DFT results

lead zirconate titanate 50/50 (Pb2ZrTiO6) (R3m), Co_Ti center | r2SCAN meta-GGA | closest cobalt–oxygen distance, charge state +4 1.79 Å | displacement of Co from the lattice site in charge state +4 0.15 Å | closest cobalt–oxygen distance, charge state +1 1.72 Å | displacement of Co from the lattice site in charge state +1 0.13 Å | closest cobalt–oxygen distance, charge state 0 1.88 Å | displacement of Co from the lattice site in charge state 0 0.13 Å
ferroelectric LN (R3c), Co_Nb center | HSE06 hybrid DFT (remark: this charge state isn't settled) | closest cobalt–oxygen distance, charge state +3 1.81 Å | displacement of Co from the lattice site in charge state +3 0.73 Å | closest cobalt–oxygen distance, charge state -3 2.03 Å | displacement of Co from the lattice site in charge state -3 0.06 Å | closest cobalt–oxygen distance, charge state -4 2.02 Å | displacement of Co from the lattice site in charge state -4 0.06 Å
ferroelectric lithium metatantalate, Co_Ta center | HSE06 hybrid DFT (remark: this charge state isn't settled) | closest cobalt–oxygen distance, charge state +6 1.63 Å | displacement of Co from the lattice site in charge state +6 0.52 Å
rhombohedral lanthanum aluminum oxide, Co_i center | r2SCAN meta-GGA | closest cobalt–oxygen distance, charge state +3 1.79 Å | closest cobalt–oxygen distance, charge state +2 1.81 Å | closest cobalt–oxygen distance, charge state +1 1.90 Å | closest cobalt–oxygen distance, charge state 0 2.02 Å
corundum-type gallia, Co_Ga center | r2SCAN meta-GGA | closest cobalt–oxygen distance, charge state -1 1.99 Å | displacement of Co from the lattice site in charge state -1 0.05 Å
cubic Sc2O3 (Ia-3), interstitial Co | DD-RSH-CAM | closest cobalt–oxygen distance, charge state -2 1.87 Å | closest cobalt–oxygen distance, charge state -3 1.78 Å